Calculated properties

PW91 predicts that Sn3MoS8 (space group R-3m, rhombohedral) has a ΔH_f of -0.4 eV atom⁻¹. r²SCAN gives AlBiGa2O6 (space group Cm, monoclinic) a ΔH_f of -2.0 eV atom⁻¹. PBE gives ordered Na1.5Li1.5Bi (space group P3m1, trigonal) a ΔH_f of -0.4 eV atom⁻¹. PET-OMat-S (machine-learned potential) predicts that HfSiC2 (space group P3m1) has a ΔH_f of -0.1 eV atom⁻¹.